DFT results

At the ωB97M-V//ωB97X-D3(BJ) level, the gas-phase dissociation AlMe(AsH3)⁻ → Al(AsH3) + CH3⁻ (remark: not checked against measurements; more diffuse functions might bind the anion more; the ion is at best metastable) shows a dissociation energy D_0 of 2.91 eV.

According to ωB97M-V//ωB97X-D3(BJ), the gas-phase dissociation InH3(SMe2)⁺ (in loosely held pieces) → InH2(SMe2) + H⁺ (remark: not checked against measurements; DFT may falsely share the charge between the ion's pieces) has a dissociation energy D_0 of 8.34 eV.